Computed values

- Tl₂Mo₉S₁₁ (space group R-3, rhombohedral): r²SCAN mean net atomic charge of Tl from Bader analysis 0.69 e, mean net atomic charge of Mo from Bader analysis 0.96 e, mean net atomic charge of S from Bader analysis -0.91 e
- Li6Ni5O10 (space group P-1): r2SCAN+U intraband plasma frequency 0.68 eV, √⟨v_F²⟩ 0.98 ×10⁵ m/s, figure of merit ρ_0λ 113 ×10⁻¹⁶ Ω m², min. plasma freq. 0.32 eV, largest intraband plasma frequency 1.00 eV, ρλ along the most favorable axis 57.5 ×10⁻¹⁶ Ω m²
- C8H8NO9Pr (space group P-1): r2SCAN+rVV10 bulk modulus B_0 32 GPa
- Sc₄SnBiO (space group Cmcm, orthorhombic): r²SCAN average QTAIM atomic volume of Sc 12.7 Å^3, average QTAIM atomic volume of Sn 40.3 Å^3, average QTAIM atomic volume of Bi 40.4 Å^3, average QTAIM atomic volume of O 12.8 Å^3
- MnCu₄Zn₁₅ (space group P4/mmm, tetragonal): r2SCAN + spin-orbit coupling spin contribution to the magnetization 0.15 T
- Al₂Se₅ (space group C2/m, monoclinic): r2SCAN+rVV10 in-plane m_e* 0.27 m_0, electron DOS mass m_de 0.71 m_0, effective density of states in the conduction band at 300 K 1.5e+19 cm^-3, energy separation to the next conduction band 0.64 eV, effective hole mass 0.88 m_0, in-plane m_h* 0.69 m_0
- Y8C3O2 (space group C2/m): r²SCAN imaginary part of the dielectric constant due to interband transitions at 0.5 eV 22, imaginary part of the dielectric constant due to interband transitions at 0.75 eV 13, imaginary part of the dielectric constant due to interband transitions at 1 eV 12, imaginary part of the dielectric constant due to interband transitions at 1.25 eV 10, imaginary part of the dielectric constant due to interband transitions at 1.5 eV 7.1, imaginary part of the dielectric constant due to interband transitions at 2 eV 10
- VWFe2 (space group P4/mmm): r²SCAN imaginary part of the dielectric constant due to interband transitions at 0.5 eV 73, imaginary part of the dielectric constant due to interband transitions at 0.75 eV 58, imaginary part of the dielectric constant due to interband transitions at 1 eV 48, imaginary part of the dielectric constant due to interband transitions at 1.25 eV 38, imaginary part of the dielectric constant due to interband transitions at 1.5 eV 35, imaginary part of the dielectric constant due to interband transitions at 2 eV 19
- Ba₂AcPaN₄ (space group P2/m, monoclinic): HSE calculated E_g (direct) 0.68 eV, calculated energy gap including spin-orbit interaction 0.27 eV, calculated minimum direct band gap with spin-orbit coupling 0.45 eV
- BiRuO₄ (space group C2/c, monoclinic): r²SCAN critical temperature for antiferromagnetic order 292 K, mean-field critical temperature 417 K, Weiss temperature -475 K, bandwidth of the spin-wave dispersion 98 meV, maximum spin-wave velocity 44 km/s, minimum magnon velocity v_min 26 km/s
- CeIrGeH (space group P-6m2, hexagonal): r²SCAN average QTAIM atomic volume of Ce 18.5 Å^3, average QTAIM atomic volume of Ir 21.2 Å^3, average QTAIM atomic volume of Ge 18.7 Å^3, average QTAIM atomic volume of H 4.1 Å^3
- YPd₂Al₄ (space group Pnma, orthorhombic): r²SCAN occupation n_4d per Y atom 2.3, E_F-referenced center of mass of the occupied Y 4d partial DOS -2.40 eV, occupation n_4d per Pd atom 9.3, E_F-referenced center of mass of the occupied Pd 4d partial DOS -4.12 eV, occupation n_3p per Al atom 2.1, E_F-referenced center of mass of the occupied Al 3p partial DOS -3.28 eV
- NaUO3 (space group Pnma): r2SCAN+U net spin moment 0.00 Bohr magnetons per atom
- Ce₅Ga₂Ge (space group I4/mcm, tetragonal): r²SCAN density 7.26 g/cc
- C₁₀H₇Br₃N₂O (space group P-1, triclinic): r2SCAN+rVV10 Pugh's ratio B/G 2.22, P-wave velocity V_P 2.97 km/s, v_t 1.58 km/s, Debye velocity 1.76 km/s, Debye temperature (Θ_D) 227 K, κ_L,min 0.64 W/mK
- Mg₈IrBi₂ (space group C2/m, monoclinic): r²SCAN imaginary part of the dielectric constant due to interband transitions at 0.5 eV 43, imaginary part of the dielectric constant due to interband transitions at 0.75 eV 35, imaginary part of the dielectric constant due to interband transitions at 1 eV 30, imaginary part of the dielectric constant due to interband transitions at 1.25 eV 29, imaginary part of the dielectric constant due to interband transitions at 1.5 eV 28, imaginary part of the dielectric constant due to interband transitions at 2 eV 27